compound; symmetry; case; theory; remark; result; measured
Pt2Ge; I4/mmm; -; PBEsol + spin-orbit coupling; -; phonon-limited resistivity at 300 K 7.0 μΩ cm; -
In₂AlAsSe₃; Cm; valence-band holes; r2SCAN + spin-orbit coupling; The undoped crystal's own electrons and holes change the coefficient by 10 μV/K or more up to 10¹⁸ per cm³ at 900 K, and the second set's often at heavier doping and lower temperature too. Those values hang on the gap, and on giving electrons and holes the same relaxation time. r2SCAN usually makes a gap too narrow. HSE06 gives these bands a gap of 1.36 eV; "Seebeck coefficient at 900 K (doping 1e+18 per cm³) 498 μV/K; Seebeck coefficient at 900 K (doping 1e+19 per cm³) 486 μV/K; Seebeck coefficient at 900 K (doping 1e+20 per cm³) 290 μV/K; Seebeck coefficient at 900 K (doping 1e+21 per cm³) 97 μV/K"; -
La₂Sn₂O₇; Fd-3m; -; r²SCAN; -; "mean linear thermal expansion (100 K) 3.3 ppm/K; mean linear thermal expansion (200 K) 5.8 ppm/K; mean linear thermal expansion (300 K) 7.0 ppm/K; mean linear thermal expansion (400 K) 7.7 ppm/K; mean linear thermal expansion (500 K) 8.0 ppm/K; mean linear thermal expansion (700 K) 8.3 ppm/K"; -
InGa₂MoO₆; C2/c; -; r2SCAN+U; -; "percent change of axes for 1 percent of volume (a) 0.45; percent change of axes for 1 percent of volume (b) 0.31; percent change of axes for 1 percent of volume (c) 0.25"; -
β-Cu₂HgI₄; -; -; r2SCAN+rVV10; -; "energy above hull 5 meV/atom; cohesive energy 2.36 eV/atom; density 6.18 g/cm³; formation energy with spin-orbit coupling -0.239 eV/atom"; density = 6.116 g/cm³ (tetragonal (red))
BiAlAsO₆; P-31c; valence-band holes; r2SCAN + spin-orbit coupling; The undoped crystal's own electrons and holes change the coefficient by 10 μV/K or more up to 10²¹ per cm³ at 300 K, up to 10²¹ at 600 K and up to 10²¹ at 900 K, and the second set's often at heavier doping and lower temperature too. Those values hang on the overlap, and on giving electrons and holes the same relaxation time. r2SCAN can close a real gap. HSE06 gives these bands no gap; "Seebeck coefficient at 900 K (doping 1e+18 per cm³) 12 μV/K; Seebeck coefficient at 900 K (doping 1e+19 per cm³) 12 μV/K; Seebeck coefficient at 900 K (doping 1e+20 per cm³) 13 μV/K; Seebeck coefficient at 900 K (doping 1e+21 per cm³) 16 μV/K"; -
CuZnCr₄S₈; F-43m; -; r²SCAN; -; "highest phonon frequency 388 cm-1; mean phonon frequency 239 cm-1; Debye temperature of the mean phonon frequency 458 K; widest phonon gap 17 cm-1; zero point energy 44.4 meV/atom; isochoric specific heat at 298 K 0.521 J/(g K)"; -
SrNi₂Si; Pmmn; -; r²SCAN; -; "resistivity at 300 K (a) 7.9 μΩ cm; resistivity at 300 K (b) 6.6 μΩ cm; resistivity at 300 K (c) 150 μΩ cm"; -